DFT results

Calculations on bis(ethylcyclopentadienyl)ruthenium adsorbed on a full inhibitor layer of octylphosphonic acid (bound by OctPO3H2 + OH* → PC8H18O3* + H2O; 4.1 per nm²), less one molecule per cell, on a-SiO2 (4.1 OH/nm²) (1.45 nm² supercell) with r2SCAN+rVV10 (remark: not checked against measurements; one patch of a glass that a learned potential made; the reference layer relaxed to a lower form; the slab has a lower form) yield a molecular adsorption energy (negative if bound) of -0.74 eV.
With rev-vdW-DF2//r2SCAN+rVV10, we obtain for tricarbonyl(trimethylenemethane)ruthenium adsorbed on a full inhibitor layer of (dimethylamino)dimethyl(3,3,3-trifluoropropyl)silane (bound by SiMe2(C2H4CF3)(NMe2) → SiC7H15NF3* + ½ H2; 1.9 per nm²), less one molecule per cell, on Ru (0001), bare (1.57 nm² supercell) (remark: not checked against measurements) a molecular adsorption energy (negative if bound) of -0.96 eV.
Calculations on H2 adsorbed on amorphous Ta2O5 (4.7 OH per nm²) after chemisorption of MoO2(acac)2 as O-MoO2(acac)* at O-H* sites with release of acetylacetone (Hacac) (1.27 nm² supercell) with HSE06-D3(BJ)//r2SCAN+rVV10 (remark: not checked against measurements; one patch of a glass that a learned potential made; the precursor's own reaction is doubtful; the reference surface relaxed to a lower form; the slab has a lower form) yield a molecular adsorption energy (negative if bound) of -0.14 eV.
Calculations on TiI4 adsorbed on a full inhibitor layer of butanethiol (bound by BuSH → C4H9S* + ½ H2; 5.6 per nm²) on clean TiN(100) surface (1.78 nm² supercell) with optB88-vdW//r2SCAN+rVV10 (remark: not checked against measurements; its electronic state is in doubt; the reference layer relaxed to a lower form) yield a molecular adsorption energy (negative if bound) of -0.58 eV.
Calculations on H2 adsorbed on amorphous Si3N4 with 4.3 NH2 and 4.3 NH per nm², carrying the product of N-H* + Ru(acac)2(CO)2 → N-Ru(acac)(CO)2* + Hacac (2.33 nm² supercell) with HSE06-D3(BJ)//r2SCAN+rVV10 (remark: not checked against measurements; one patch of a glass that a learned potential made; the precursor's own reaction is doubtful; the slab has a lower form) yield a molecular adsorption energy (negative if bound) of -0.45 eV.
With rev-vdW-DF2//r2SCAN+rVV10, we obtain for (cyclopentadienyl)tris(dimethylamido)hafnium adsorbed on Si(100)-(2×1) with Cl-Si-Si-Cl surface dimers (one Cl per dimer atom) (1.18 nm² supercell) (remark: not checked against measurements; an electron probably moves on adsorption) a molecular adsorption energy (negative if bound) of -0.55 eV.
With rev-vdW-DF2//r2SCAN+rVV10, we obtain for HfCl4 adsorbed on a full inhibitor layer of bis(dimethylamino)dimethylsilane (bound by SiMe2(NMe2)2 + H* → SiC4H12N* + C2H7N; 2.0 per nm²) on amorphous MoO3 with 4.1 OH/nm² (model of the native oxide on Mo) (1.46 nm² supercell) (remark: not checked against measurements; one patch of a glass that a learned potential made) a molecular adsorption energy (negative if bound) of -0.88 eV.
Calculations on MoCl5 adsorbed on a full inhibitor layer of bis(dimethylamino)dimethylsilane (bound by SiMe2(NMe2)2 + H* → SiC4H12N* + C2H7N; 1.7 per nm²), less one molecule per cell, on a-HfO2 (6.7 OH/nm²) (1.19 nm² supercell) with r2SCAN+rVV10 (remark: not checked against measurements; its electronic state is in doubt; one patch of a glass that a learned potential made) yield a molecular adsorption energy (negative if bound) of -0.95 eV.
With optB88-vdW//r2SCAN+rVV10, we obtain for dicarbonyl(methylcyclopentadienyl)(nitrosyl)molybdenum adsorbed on a full inhibitor layer of aniline (bound by aniline → C6H6N* + ½ H2; 2.7 per nm²), less one molecule per cell, on bare W(110) (1.48 nm² cell) (remark: not checked against measurements) a molecular adsorption energy (negative if bound) of -1.17 eV.
Calculations on hydridodimethylaluminium adsorbed on a full inhibitor layer of butanethiol (bound by BuSH → C4H9S* + ½ H2; 6.1 per nm²), less one molecule per cell, on Cu (111), bare (1.48 nm² supercell) with optB88-vdW//r2SCAN+rVV10 (remark: not checked against measurements) yield a molecular adsorption energy (negative if bound) of -1.40 eV.
With optB88-vdW//r2SCAN+rVV10, we obtain for MoO2Cl2 adsorbed on a full inhibitor layer of CF3C2H4SH (bound by CF3C2H4SH → C3H4SF3* + ½ H2; 5.9 per nm²), less one molecule per cell, on Mo (110), bare (1.54 nm² supercell) (remark: not checked against measurements; it binds more strongly between the inhibitors; the reference layer relaxed to a lower form) a molecular adsorption energy (negative if bound) of -0.52 eV.
Calculations on H2O adsorbed on a full inhibitor layer of acetic acid (bound by AcOH → C2H3O2* + ½ H2; 6.8 per nm²) on Co (0001), bare (1.47 nm² supercell) with RPBE//r2SCAN+rVV10 (remark: r2SCAN+rVV10 missed its lab check on layers' densities and losses) yield a molecular adsorption energy (negative if bound) of 0.22 eV.
With HSE06-D3(BJ)//r2SCAN+rVV10, we obtain for bis(ethylcyclopentadienyl)ruthenium adsorbed on H-covered Si0.5Ge0.5(100)-(2×1) in which both atoms of every dimer carry one H each (1.22 nm² supercell) (remark: not checked against measurements; one random arrangement of the alloy) a molecular adsorption energy (negative if bound) of -0.81 eV.
Calculations on MoCl5 adsorbed on a full inhibitor layer of aniline (bound by aniline + OH* → C6H6N* + H2O; 3.3 per nm²) on hydroxylated (0001) surface of hexagonal La2O3 with 10.0 OH groups per nm² (1.20 nm² supercell) with r2SCAN+rVV10 (remark: not checked against measurements; the adsorbed precursor is ionized, so this holds only at about one per cell; the slab has a lower form; the surface has many forms, and lower ones may exist) yield a molecular adsorption energy (negative if bound) of -1.07 eV.
With rev-vdW-DF2//r2SCAN+rVV10, we obtain for tricarbonyl(trimethylenemethane)ruthenium adsorbed on a full inhibitor layer of acetic acid (bound by AcOH → C2H3O2* + ½ H2; 7.2 per nm²) on bare Pt(111) (1.67 nm² cell) (remark: not checked against measurements) a molecular adsorption energy (negative if bound) of -0.28 eV.
With HSE06-D3(BJ)//r2SCAN+rVV10, we obtain for MoCl5 adsorbed on a full inhibitor layer of trimethoxy(propyl)silane (bound by Si(nPr)(OMe)3 + H* → SiC5H13O2* + CH4O; 2.0 per nm²) on a-WO3 surface (4.1 OH nm⁻²) representing the native oxide of tungsten (1.46 nm² supercell) (remark: not checked against measurements; one patch of a glass that a learned potential made) a molecular adsorption energy (negative if bound) of -0.67 eV.